Simulation summary

When LaCoZn [No. 187] is calculated with DFT-PBEsol, the electronic density of states near the Fermi level (within about 0.2 eV) is 0.790 states/eV per atom and the Fermi velocity averaged over the Fermi surface is 2.885 10⁵ m/s.
When VRuCuZn [No. 216] is calculated with optB88-vdW, the electronic density of states near the Fermi level (within about 0.2 eV) is 0.977 states/eV per atom, the Fermi velocity averaged over the Fermi surface is 2.835 10⁵ m/s, the near-EF spin polarization is 18.02 % and the largest atomic spin magnetic moment is 0.696 Bohr magnetons.
We ran hybrid DFT (HSE06) on V2NiSi2 [Immm] and found that its electronic density of states near the Fermi level (within about 0.2 eV) is 0.265 states/eV per atom.
We ran hybrid DFT (HSE06) on YLiGa [No. 194] (pressurized to 4 GPa) and found that its electronic density of states near the Fermi level (within about 0.2 eV) is 0.771 states/eV per atom.